Calculated properties

C12H14MnN4O14 [P-1] / HSE06 / largest spin moment on one atom 4.205 μB
Hf3CrMn2Si6 [Immm] / PBE / largest spin moment on one atom 1.470 μB
BaIrPtO₆ [P312], +1% biaxial strain in (0001), no Poisson relaxation / HSE06 / largest spin moment on one atom 1.466 μB / energy relative to the unstrained cell 2.525 meV/atom / mean in-plane stress, positive in tension 2.934 GPa
rutile VO2 [P42/mnm], -0.75% uniaxial strain along [110] / HSE12 / largest spin moment on one atom 0.887 μB